{"formula": "heterostructure of monolayer GaS on polar monolayer α-In2Se3", "case": "2×2 on √3×√3 cells, rotated by 30°, the polar layer strained to fit, the polar layer's dipole towards GaS, which lies on its fourfold side", "xc": "rev-vdW-DF2", "remark": "not checked against measurements", "interlayer binding energy [meV/Å²]": 12.18, "interlayer spacing between the facing atomic planes [Å]": 3.390, "electrostatic potential step (vacuum above minus below) [V]": 1.160}
{"formula": "monolayer H-MoTe2 on a polar monolayer of α-In2Se3-type Ga2S3", "case": "1×1 on 1×1 cells, the polar layer strained to fit, the polar layer's dipole away from H-MoTe2, which lies on its sixfold side", "xc": "r2SCAN+rVV10", "remark": "not checked against measurements", "interlayer binding energy [meV/Å²]": 19.95, "interlayer spacing between the facing atomic planes [Å]": 3.310, "electrostatic potential step (vacuum above minus below) [V]": -1.494, "electron transfer from the polar layer to H-MoTe2 [×10¹² cm⁻²]": -5.09}